Calculated properties

Crystal	Space group	Case	Method	Remark	Result
2H-WSe₂	-	Se vacancy neighboring a N-for-Se substitution, 2H polytype, at the measured lattice, charge 0, C1 but nearly C3v symmetry, local vibrational mode: the 3rd highest of 3	DFT-r2SCAN	-	harmonic frequency ω 451 1/cm; harmonic wavenumber after ¹⁴N → ¹⁵N isotopic substitution at the defect N atom 439 1/cm
a-ZrSiO₄	-	reaction Si-O + NH3 → Si-NH2 + H-O of one molecule with one Si-O bond, lowest among the bonds of this kind examined	PBE0-D3(BJ) on r2SCAN+rVV10 geometries	the same calculation in r2SCAN+rVV10 missed its lab check on reaction energies; a learned potential made the glass; the search is unsure in glasses with a metal	reaction energy ΔE referenced to the isolated molecule and the bare glass, negative if favorable -0.97 eV
rhombohedral Bi₂Te₃	R-3m	Hf-for-Bi substitution, dopant-favourable growth limit, (Δμ_Hf, Δμ_Bi) = (-2.04, 0) eV with respect to the elements	r2SCAN+rVV10 with HSE06 band edges + a hydrogenic model with r2SCAN's band mass	not checked against measurements	formation energy (charge 0, Fermi level at VBM) 0.74 eV
Ti(OiPr)4 adsorbed on bare wurtzite ZnO(10-10)	-	coverage 0.54 × 10¹⁴ cm⁻², molecular state	RPBE-D3//r2SCAN+rVV10	not checked against measurements	electronic adsorption energy ΔE_ads, exothermic negative -3.31 eV
Ni₃Al	Pm-3m	Br diffusing interstitially, via kick-out of Ni by Br, p(HBr) = p(H₂) = 1 bar, assuming the dilute limit and no compound formation	PBEsol + harmonic transition-state theory on rescaled r2SCAN geometries and vibrations	not checked against measurements; run without spin, though r2SCAN would give the crystal moments; the small cell strains the interstitial, raising its energy; the small cell strains the saddle, raising its energy	log10 P (permeability in atoms/m/s, T = 100 °C) -71.8; log10 P (permeability in atoms/m/s, T = 400 °C) -32.2; log10 P (permeability in atoms/m/s, T = 800 °C) -13.9
sapphire (Al₂O₃)	-	Cl-for-O substitution neighboring a C-for-O substitution, charge 0, spin 1/2, about C1 symmetry, nucleus: Cl with 4 Al at 2.15 to 2.28 Å, part of the defect, 2.62 Å from the atom with the most spin	DD-PBE0 on HSE06 geometries	-	³⁵Cl nuclear quadrupole coupling constant e²qQ/h 13.1 MHz; net unpaired spin inside the atomic Voronoi polyhedron 0.056 electrons
amorphous HfO₂/amorphous SiO₂ heterostructure	-	Si atom (bonded to 4 O at 1.58 to 1.72 Å; 4.2 Å from the defect's centre; 0.9 Å into the amorphous SiO2 from the interface) at interstitial H (charge +1; 0.9 Å into the amorphous SiO2 from the interface) in a stack	HSE06 ΔSCF	atoms' shifts narrowly missed their lab check; one small model of the interface; the frozen core made Si's shifts 12% too large in test molecules	Si 2p CLS vs. mean BE inside defect-free a-SiO₂ -0.06 eV
amorphous SiO₂ slab bearing 1.4 free OH groups per square nanometer	-	one impact of a neutral 50 eV Ar atom, incident at 55° from the normal, on a line that passes 1.36 Å from O 3.6 Å below the top and 1.60 Å from O 4.2 Å below the top, slab at 0 K, depths below the host's highest atom, negative above it	r2SCAN molecular dynamics	one trajectory, not a mean; a learned potential made the glass	projectile depth after 508.3 fs -0.18 angstrom
amorphous 2:1:3 indium-gallium-zinc oxide	-	O atom (bonded to 2 In and 1 Ga; 2.80 Å from the defect) at an O vacancy holding two H (charge +2; as one H on metal and a hydroxyl; the missing O was bonded to 2 In and 2 Zn; nearest metals In at 2.1 Å, In at 2.2 Å, Zn at 2.6 Å, Zn at 3.1 Å and Zn at 3.2 Å)	DFT-r2SCAN	such values missed their lab check; a learned potential made the glass	NQCC C_Q for ¹⁷O 3.68 MHz; η (EFG) 0.36
cubic Y₂O₃	Ia-3	Ti-for-Y substitution, at the Y site with 6 O neighbors (average distance 2.28 Å), spin moment 1 μB in the 0 charge state and 2 μB in the -1 charge state	DFT-r2SCAN	-	mass-weighted displacement ΔQ between charge states 0 and -1 1.51 amu^½ Å; maximum ionic displacement between the 0 and -1 charge states 0.15 angstrom
gas-phase ligand-exchange reaction InCl₃ + SiH₂I₂ → InCl₂I + SiH₂ClI	-	-	transition-state theory with Eckart tunneling on PBE0-D3(BJ)//ωB97X-D3(BJ)	not checked against measurements	log10 of the high-pressure-limit rate constant (cm³ molecule⁻¹ s⁻¹) at 100 °C -17.3; log10 of the high-pressure-limit rate constant (cm³ molecule⁻¹ s⁻¹) at 200 °C -16.8; log10 of the high-pressure-limit rate constant (cm³ molecule⁻¹ s⁻¹) at 300 °C -16.5; log10 of the high-pressure-limit rate constant (cm³ molecule⁻¹ s⁻¹) at 400 °C -16.2
gas-phase dissociation Hf(OMe)3(OSiMe3) → Hf(OMe)2(OSiMe3) + OCH3	-	-	B2GP-PLYP-D3(BJ)//ωB97X-D3(BJ)	not checked against measurements	bond dissociation energy at 0 K 5.22 eV
wurtzite BeO	P6₃mc	F-for-O substitution, N↑ − N↓ equivalent to 1 μB at q = -2 and 0 μB at q = -3, higher-lying local minimum at q = -2	DFT-r2SCAN	it has rearranged away from the named sites; one charge is never the lowest (negative U); such energies were too low in their lab check	vertical photoionisation energy for electron release from charge state -3 3.22 eV; vertical optical emission energy, defect to valence band, charge -3 before capture 5.34 eV
the reaction Ni(cyclo[C(CHCH3)CHCHCHCH])(EtCp)* → Ni(EtCp)* + cyclo[C(CHCH3)CHCHCHCH]* on Al-terminated Ni2Al3(10-11)	-	-	rev-vdW-DF2	this method missed its lab check	activation energy from the adsorbed reactant 0.31 eV
amorphous In-Zn-O with In:Zn = 2:1	-	In atom (bonded to 5 O; 2.76 Å from the defect) at an O vacancy holding two H (charge 0; as two H on metals; the missing O was bonded to 4 In; nearest metals In at 1.9 Å, In at 2.1 Å, In at 2.4 Å, In at 2.6 Å and In at 3.4 Å)	DFT-r2SCAN	not checked against measurements; a learned potential made the glass; with the core hole its sign may differ	In 1s binding energy shift without final-state effects, relative to the In average in the defect-free film 0.28 eV; initial-state In 1s core-level binding energy shift relative to the same atom in the defect-free structure 0.07 eV
clean Ir(111)	-	band of the antisymmetric C-H stretch of CH2 bonded to two Ir (one mode per cell) at the reacting site after the step Me* → CH2* + H* (earlier: Me is adsorbed alone), 1.0 nm² per periodic cell	r2SCAN+rVV10	not checked against measurements; other bonds also changed, which the equation doesn't show; the product may have lower forms	I_IR per cell (E ⊥ surface) 0.0 km/mol
Mo	Im-3m	ordered alloy with Bi on 1 of 16 Mo sites, neutral Mo15Bi cell of symmetry Pm-3m, in tension along [100], other stresses relaxed	DFT-r2SCAN	-	[010] lateral strain at a longitudinal tensile strain of 13.5% -4.1 %; [010] lateral strain at a longitudinal tensile strain of 15% -4.7 %; [010] lateral strain at a longitudinal tensile strain of 17.5% -5.6 %
α-Ga₂O₃	-	Cu-for-Ga substitution, neutral charge state, spin magnetic moment 2 μ_B	DFT-PBEsol	-	Cu–O distance to the 3 nearest O neighbors 1.97 angstrom; Cu–O bond-stretching stiffness for each of the 3 O atoms closest to Cu 4.9 eV/Å²; 4th to 6th shortest Cu–O interatomic distance 2.04 angstrom; bond-stretching force constant k between Cu and its 4th through 6th closest O atoms 2.9 eV/Å²
V_O in a-In-Ga-O (In:Ga = 1:2)	-	E_F at the CBM, referenced to ½O₂	HISS	a learned potential made the glass; not checked against measurements	inter-sample standard deviation of the defect formation energy at its most stable site, charge +2 0.32 eV
additional Ta atom in organosilicate glass (SiCOH) with a 25% fraction of CH₂ bridging groups	-	midgap Fermi level	DD-PBE0 on r2SCAN geometries	not checked against measurements; the glass is a bond-switching model; no lower charge was tried	most stable charge state 1 e
single interstitial Co atom in a-HfAl₂O₅	-	charge state 0, averaged over the lowest-energy site in each cell	PBEsol on r2SCAN geometries	not checked against measurements; a learned potential made the glass; the glass settled further in some cells	E_sol vs. bulk Co 2.69 eV; insertion energy relative to an isolated Co atom -3.13 eV
the gas-phase dissociation Y(NH2)(NEtMe)2 → Y(NEtMe)2 + NH2	-	-	PBE0-D3(BJ)//ωB97X-D3(BJ)	not checked against measurements	bond dissociation energy at 0 K 4.01 eV
alpha-quartz GeO2	P3121	Mg on Ge's site, net spin 0 μB at charge 0 and 1 μB at charge -1, in a metastable form at charge 0	HISS	it has rearranged away from the named sites; a lower electronic state was found; one vibration describes it poorly; such barriers missed their lab check, and real ones can be far lower	hole capture barrier E_b (classical, CCD, initial charge state q = -1) 0.25 eV
bixbyite In2O3	Ia-3	Hg on In's site, on the In site with 6 O neighbours at a mean 2.19 Å, net spin 1 μB at charge 0 and 0 μB at charge -1	HISS	the host also self-traps holes; such values missed their lab check	vertical optical emission energy, defect to valence band, charge -1 before capture 0.96 eV; vertical photoionization energy for hole emission from charge state 0 2.91 eV